Simulation summary

Compound; Symmetry; Theory; Remark; Formation energy from the elements [eV atom⁻¹]; experiment
orthorhombic InAsO4; Cmcm; PBEsol; -; -1.4; InAsO4 (phase not stated): formation enthalpy -233.8 kcal/mol, or -1.69 eV/atom (298 K)
trigonal Ti3Se2Te4; P-3m1; HSE06+D3(BJ); -; -1.0; -
BaSrCu2Zn2; P-3m1; PET-OMAD-S (machine-learned potential); -; -0.1; -
rhombohedral ordered ZnS0.25Te0.75; R3m; PBEsol; -; -0.5; -
trigonal GaB2As2Sb; P3m1; PBEsol; -; 0.1; -
rhombohedral ordered In0.8Ga0.2P0.4As0.6; R3m; HSE06; doubtful: it includes the strain energy of another functional's geometry; -0.4; -
rhombohedral Ag2TeBr6; R-3; r2SCAN+rVV10; -; -0.6; -
trigonal MnPt3Ga2; P-3m1; LDA; not the ground state; -0.4; -